Computed values

DD-r2SCAN predicts that a defect pair of In-site Hf and In-site W in IGZO (InGaZnO₄) (space group P2/m) (cations ordered, sites In with 6 O at a mean 2.19 Å and In with 6 O at a mean 2.19 Å, net moment 1 μB at charge +3 and 2 μB at charge +2, taken in its metastable configuration at charge +3) (remark: the pair isn't bound at some charges) has a (+2/+3) triple donor level above the valence band of 2.69 eV and a (+2/+3) triple donor level below the conduction band of 1.39 eV.